Simulation summary

Compound, Space group, System, Functional, Remark, "Variation in defect formation energy with Fermi level at the top of the valence band, charge state -1, isotropic volume change of -1.5% [meV]", "Variation in defect formation energy with Fermi level at the top of the valence band, charge state -1, isotropic volume change of +1.5% [meV]", "Change in defect formation energy at -2% biaxial strain in the (001) plane for charge state -1, with the Fermi level at the VBM [meV]", "Change in defect formation energy at +2% biaxial strain in the (001) plane for charge state -1, with the Fermi level at the VBM [meV]", "Strain-induced shift in formation energy for the lowest-energy defect orientation, uniaxial stress along [100], -1% strain, q = -1, EF = E_VBM [meV]", "Strain-induced shift in formation energy for the lowest-energy defect orientation, uniaxial stress along [100], +1% strain, q = -1, EF = E_VBM [meV]"
4H-silicon carbide, "P6_3mc, No. 186", "B on the C site neighboring Ga on the Si site (BC–GaSi), lowest formation energy configuration for each q", DFT-HSE06, not checked against measurements, 199, -197, 320, -522, -16, -163